crystal  space group  case  method  remark  result
SnP2O7  P21/c, No. 14  -  HSE06  -  net magnetic moment μ 0.00 μ_B/atom
ScAgTe2  P3m1, No. 156  temperature: 900, bands: hse06, carriers: electrons, doping: 19  perturbation theory (r2SCAN)  -  electronic relative permittivity ε_el provided to AMSET 10.7
SnCd3Hg3TlAs3Se12  R3, No. 146  (10-10) slab  r2SCAN+rVV10  -  surface energy 0.50 J/m^2
Al2KGeAs  P2/m, No. 10  -  Boltzmann equation in r2SCAN+rVV10  -  wave-like tunneling fraction of the lattice thermal conductivity at 300 K from the Boltzmann transport equation with r2SCAN 2.51 %; lattice thermal conductivity anisotropy κ_max/κ_min at 300 K (dispersion-corrected r2SCAN) 2.9; minimum over directions of the lattice thermal conductivity (LTC) at 300 K using r²SCAN with a dispersion correction 2.82 W/m·K; mean relative phonon linewidth at 300 K (dispersion-corrected r2SCAN) 1.1 %; isotropic average of the lattice thermal conductivity tensor at 300 K (Boltzmann transport, r2SCAN meta-GGA) 6.11 W/m·K
Rb3ScP2O8  P-3m1, No. 164  -  G0W0 with spin-orbit coupling  -  calculated bandgap 7.96 eV
MoInScO6  Pnc2, No. 30  -  Meep, on r2SCAN with the gap of HSE06  -  extinction ratio of the wire grid at 248 nm 39.5 dB; WGP transmittance at 248 nm 43 %
OsKO3  R-3, No. 148  -  r2SCAN+rVV10  -  highest Γ-point phonon frequency without LO–TO splitting 660 cm⁻¹; position of the strongest IR band 489 cm⁻¹; strongest IR peak intensity normalized to the sum of all IR intensities 66 %; integrated intensity of the strongest infrared band 3034 km/mol per formula unit; total IR intensity per unit volume 63.09 km/mol per Å³
Al15Mn2C8  P2/c, No. 13  -  r2SCAN  -  calculated bandgap 0.00 eV
Al2MgSiAs4  Pmn21, No. 31  -  G0W0 with spin-orbit coupling  -  calculated bandgap 2.38 eV
TlO  R-3m, No. 166  -  r2SCAN  -  net magnetic moment μ 0.00 μ_B/atom
MgIr2S4  Fd-3m  -  r2SCAN  -  calculated smallest valence-to-conduction band separation at the same k-point 1.41 eV
InGa3Al2  P4/mmm  -  PBEsol  -  formation energy from the elements 0.04 eV per atom
PbRa  Cmcm, No. 63  (010) slab  r2SCAN  -  surface energy 0.25 J/m^2
Lu3B5O12  Pmna, No. 53  (001) slab  r2SCAN  -  surface energy 1.25 J/m^2
LiBe2GaSe4  I-42m  -  DD-RSH-CAM with spin-orbit coupling  -  calculated DD-RSH-CAM minimum direct gap minus fundamental gap 0.09 eV
InSbSeS2  R-3m, No. 166  -  optB86b-vdW  -  crystal density 5.15 g/cc; decomposition energy ΔE_d (compound minus competing phases) 40 meV per atom
Ag2Mg2FeP3O12  C2/c, No. 15  -  r2SCAN+U  -  volume 11.0 A^3/atom
Co2CaSb2O8  Cmc21, No. 36  -  r2SCAN+U  -  B_0 117 GPa
FeMn2KO6  P-31m, No. 162  temperature: 300  r2SCAN+U  without scattering by spins  r2SCAN+U Boltzmann-transport lattice thermal conductivity κ_l along the highest-κ direction at 300 K 9.37 W/m·K; average lattice thermal conductivity of the isotopically pure crystal at 300 K (BTE, r2SCAN+U) 6.70 W/m·K; a-axis lattice thermal conductivity κ_lat at 300 K (r2SCAN+U, phonon BTE) 9.37 W/m·K; b-axis κ_L at 300 K from the phonon BTE with r2SCAN+U 9.37 W/m·K; c-axis lattice thermal conductivity at 300 K from the Boltzmann transport equation with r2SCAN+U 1.27 W/m·K
rhombohedral perovskite TiHgO3  R3c, No. 161  -  r2SCANh  -  volume 11.4 A^3/atom
InZnNi2  Fm-3m, No. 225  -  r2SCAN  -  formation energy from the elements -0.15 eV per atom
Tm5AsS5  C2/m, No. 12  -  r2SCAN  -  formation energy from the elements -2.26 eV per atom
PtCo2  Immm, No. 71  (101) slab  r2SCAN  -  surface energy 1.81 J/m^2
Ba4MgSb3O12  Im-3m  (110) surface  r2SCAN  -  VBM depth below vacuum 3.95 eV